crystal & symmetry & method & bulk modulus [GPa] & observed \\
\hline
ScTiGaAl5 & P4/mmm, tetragonal & r2SCAN & 103 & - \\
CaGe4Se5 & P1, triclinic & r2SCAN+rVV10 & 38 & - \\
Ni2ZnAl & Fm-3m, cubic & r2SCAN & 174 & - \\
KNaZn2As2 & P-3m1, trigonal & r2SCAN+rVV10 & 39 & - \\
Ga2Ge3Se & I-4m2, tetragonal & r2SCAN+rVV10 & 65 & - \\
Sc5ZrN6 & C2/m, monoclinic & r2SCAN & 222 & - \\
Be3AlTi4N7 & P3m1 & r2SCAN & 256 & - \\
SiO2 & C2/c, monoclinic & r2SCAN & 143 & SiO2 (amorphous, fused quartz): bulk modulus 36.9 GPa (293 K) \\